Computed values

According to MACE-MPA-0 (machine-learned potential), ZrTa₇C₈ (I4/mmm) has a C44 of 190.7 GPa.
According to r2SCAN, Ru₃Ir (Pmm2) has a formation energy per atom of 0.0 eV atom⁻¹.
According to PBEsol, Co₂NiCu (R3m) (+2.4% (101̄0) biaxial strain) has an electronic DOS in a window of about ±0.2 eV centered on the Fermi energy of 0.915 states/eV per atom, a ⟨vF⟩ of 3.172 10⁵ m/s, a near-EF spin polarization of -61.51 %, a largest on-site spin moment of 1.629 μ_B, an energy relative to the unstrained structure of 13.64 meV atom⁻¹ and a mean in-plane stress σ∥ (positive = tensile) of 8.249 GPa.
According to r2SCAN, KInP2Te7 (C2) (remark: doubtful: it includes the strain energy of another functional's geometry) has a formation energy per atom of -0.1 eV atom⁻¹.
According to PBEsol, Ti₄PtNi₃Si₄ (Pm) (-2.4% (001) biaxial strain) has an energy relative to the unstrained structure of 17.82 meV atom⁻¹ and a mean in-plane stress σ∥ (positive = tensile) of -9.283 GPa.
At the AM05 level, SrLuCuS₃ (Cmcm) shows a me* of 0.57 m0.
According to PBEsol, HgMg2SeTe2 (P3m1) (-1.2% biaxial strain in the (0001) plane) has an energy relative to the unstrained structure of 2.082 meV atom⁻¹ and a mean in-plane stress σ∥ (positive = tensile) of -0.881 GPa.
According to LDA, cubic AlV₂O₄ has an electronic DOS in a window of about ±0.4 eV centered on the Fermi energy of 0.685 states/eV per atom, a near-EF spin polarization of 1.47 % and a largest on-site spin moment of 0.210 μ_B.